Calculated properties

| Compound | Space group | Case | Functional | Remark | Total magnetic moment per atom [μB/atom] |
|---|---|---|---|---|---|
| RbLiIrF6 | P312 | - | HSE06 | - | 0.1 |
| CoSn | Pm-3m | on the lattice of CoAl | r2SCAN | doubtful | 0.1 |